crystal  space group  experiment  theory  calculated bandgap energy [eV]
orthorhombic Sc2Pd3Si2  Pbam  -  r2SCAN  0.0
tetragonal Y2PtCu4Ga3  P-4m2  -  r2SCAN  0.0
cubic Pu2MnH6  Fm-3m  -  HSE06  0.0
Na2RuOsO6  P21/c  -  HSE06  0.9
tetragonal SrPdPtSi2  I-4m2  -  r2SCAN  0.0
rhombohedral Li4Pa3Se8  R-3m  -  HSE06  2.1
tetragonal Cu4FeS4  I-42m  -  HSE06  0.0
monoclinic Al2O3  P21/c  Al2O3 (α (corundum), R-3c): band gap = 9.0 eV (approximate value)  HSE06  6.4